First-principles data

Within r²SCAN, SmCu2Ge2 (#139) is found to have a compression modulus of 110 GPa.
Within r2SCAN+rVV10, ScBC (Cmcm) is found to have a compression modulus of 158 GPa.
Within r²SCAN, Nb2Ge (#140) is found to have a compression modulus of 189 GPa.
Sm5In2Te2 (#64) was studied in r2SCAN+rVV10, where its compression modulus equals 61 GPa.
Within r²SCAN, USi3 (Pm-3m) is found to have a compression modulus of 122 GPa.
Ge2Se (#63) was studied in r2SCAN+D4, where its compression modulus equals 35 GPa.
When Ti2GeC (P63/mmc) is measured, the bulk modulus is 211 GPa (298 K, compression). MAX-phase Ti2GeC was studied in r2SCAN+rVV10, where its compression modulus equals 170 GPa.
Zr3Ti2Ga3 (P63/mcm) was studied in r²SCAN, where its compression modulus equals 118 GPa.
Within r²SCAN, yttrium fluoroselenide (#63) is found to have a compression modulus of 59 GPa.
Tb16AlP15 (#229) was studied in PBEsol, where its compression modulus equals 90 GPa.
Within r2SCAN+rVV10, ZnP (Pbca) is found to have a compression modulus of 89 GPa.
Within r²SCAN, YNi3Ge2 (#191) is found to have a compression modulus of 147 GPa.
Sc2GeN (#194) was studied in r²SCAN, where its compression modulus equals 131 GPa.
ScNiCu2 (#166) was studied in r²SCAN, where its compression modulus equals 140 GPa.
Within r2SCAN+rVV10, CsCl-type ruthenium monosilicide is found to have a compression modulus of 287 GPa.
La2IrCu3 (#166) was studied in r²SCAN, where its compression modulus equals 104 GPa.